Simulation summary

* clean Cu(111) surface, surface Cu atom (bonded to 9 Cu, and to Br and Zr of the adsorbate; 0.1 Å above the adsorbate-free surface's top heavy atom; one of 2 alike) beside intact adsorbed ZrBr4, coverage 1.14 per nm²: RPBE ΔSCF on r2SCAN+rVV10 geometries (remark: its lab check passed, but had no case like this) Cu 2p3/2 binding energy (referenced to the Fermi level, calibrated to one measured line) 932.64 eV, Cu 2p3/2 BE shift from the substrate signal -0.17 eV